Calculated properties

Compound & Space group & Case & Theory & Remark & Result \\
\hline
ZnInGaO4 & R3m & As on Zn's site, ordered model, charge +1, no free-carrier scattering, 1e20 defects/cm³ & r2SCAN + T-matrix and Boltzmann transport & this method missed its lab check on dopants that give free carriers; the defect's scattering is probably a little low; the real, disordered material conducts heat much less well & lattice thermal conductivity at 300 K (along c) 13.1 W/(m K) \\
4H-carborundum & - & substitutional H on the C site, polytype 4H, site C(k), defect charge -1, H off-site after relaxation, free-carrier scattering excluded, 1E20 defects/cm3, directional avg. & PBEsol (partly with r2SCAN force constants) + T-matrix and Boltzmann transport & the same calculation in r2SCAN missed its lab check on dopants that give free carriers; from a small supercell, whose images affect the defect strongly; rough, as a distortion around the defect is nearly unstable & lattice thermal conductivity at 300 K (with only the defect's mass change) 405 W/(m K) \\
alpha-aluminum(III) oxide & No. 167 & substitutional Hf on the Al site, direction-averaged, defect charge -1, carrier-phonon scattering not included & HSE06 (partly with r2SCAN force constants) + T-matrix and Boltzmann transport & the same calculation in r2SCAN missed its lab check on dopants that give free carriers; the defect's scattering is probably a little low; may not be converged in the phonon mesh & lattice thermal conductivity at 300 K (1e17 defects/cm³) 37.3 W/(m K); lattice thermal conductivity at 300 K (1e18 defects/cm³) 36.8 W/(m K); lattice thermal conductivity at 300 K (1e19 defects/cm³) 33.6 W/(m K); lattice thermal conductivity at 300 K (1e20 defects/cm³) 22.5 W/(m K); lattice thermal conductivity at 300 K (1e21 defects/cm³) 8.79 W/(m K) \\
β-gallium sesquioxide & No. 12 & substitutional Ni on the Ga site, direction-averaged, octahedral Ga position, defect charge +1, N_defect = 1 x 10^20 cm^-3, carrier scattering of phonons omitted & HSE06 (partly with r2SCAN force constants) + T-matrix and Boltzmann transport & the same calculation in r2SCAN missed its lab check on dopants that give free carriers; the change in the bonds probably reaches beyond the atoms calculated & lattice thermal conductivity at 300 K (with only the defect's mass change) 16.2 W/(m K) \\
beta-trisilicon tetranitride & - & Na interstitial defect, q = +1, defect density 1×10²⁰ cm⁻³, without phonon-carrier scattering, orientational average & r2SCAN + T-matrix and Boltzmann transport & this method missed its lab check on dopants that give free carriers; the defect's scattering is probably a little low; this method makes the pure crystal's conductivity far too high; rough, as an atom is too loosely held to be harmonic & lattice thermal conductivity at 300 K (free paths limited by boundaries to 20 nm) 22.1 W/(m K); lattice thermal conductivity at 300 K (free paths limited by boundaries to 100 nm) 52.0 W/(m K); lattice thermal conductivity at 300 K (free paths limited by boundaries to 1000 nm) 102 W/(m K) \\